Calculated properties

ferrobustamite (Ca5FeSi6O18) | r²SCAN+U and HSE06 | electronic permittivity: 2.69 | ionic permittivity: 4.63 | refractive index: 1.64 | birefringence: 0.016 | reflectance below the gap: 0.059 | electronic polarisability: 33.2 Å³ per formula unit
barium tantalum oxynitride [P4/mmm, #123], conduction-band electrons | r²SCAN + SOC (remark: The undoped crystal's own electrons and holes change the coefficient by 10 μV/K or more up to 10¹⁹ per cm³ at 900 K, and the second set's often at heavier doping and lower temperature too. Those values hang on the gap, and on giving electrons and holes the same relaxation time. r2SCAN usually makes a gap too narrow. HSE06 gives these bands a gap of 1.43 eV) | Seebeck coefficient at 600 K (doping 1e+18 per cm³): -531 μV/K | Seebeck coefficient at 600 K (doping 1e+19 per cm³): -346 μV/K | Seebeck coefficient at 600 K (doping 1e+20 per cm³): -187 μV/K | Seebeck coefficient at 600 K (doping 1e+21 per cm³): -80 μV/K
GdCOB [Cm, #8] | r²SCAN and HSE06 | largest shear thickness coupling k2: 8.3 % | largest clamped film e31f: 0.69 C/m² | largest harvesting figure: 4.9 GPa
MnSc2ZrS6 [R3, #146], at a temperature of 300 K | r²SCAN | lattice thermal conductivity within one 100 nm grain (a): 1.9 W/(m K) | lattice thermal conductivity within one 100 nm grain (b): 1.9 W/(m K) | lattice thermal conductivity within one 100 nm grain (c): 2.2 W/(m K)
RbLaF4 [Pnma, #62] | r²SCAN | strongest infrared line: 211 cm-1 | strongest infrared line's intensity: 323 km/mol | total infrared intensity: 1457 km/mol | highest polar longitudinal frequency: 411 cm-1
Cu2SnF8 [C2/m] | r²SCAN | rms displacement at 298 K (Cu, a): 0.094 Å | rms displacement at 298 K (Cu, b): 0.096 Å | rms displacement at 298 K (Cu, c): 0.116 Å | rms displacement at 298 K (Sn, a): 0.089 Å | rms displacement at 298 K (Sn, b): 0.086 Å | rms displacement at 298 K (Sn, c): 0.104 Å
langasite-type La3Ga5ZrO14 | r²SCAN | rms displacement along one axis at 0 K (La): 0.035 Å | rms displacement along one axis at 0 K (Ga): 0.038 Å | rms displacement along one axis at 0 K (Zr): 0.034 Å | rms displacement along one axis at 0 K (O): 0.059 Å
Cu3SbSe4 [P-43m, #215], at a temperature of 300 K | r²SCAN | cubic forces at classical thermal displacements percent of harmonic: 26 | four phonon percent of heat carrying phonons scattering: 16 | tunnelling percent of conductivity: 3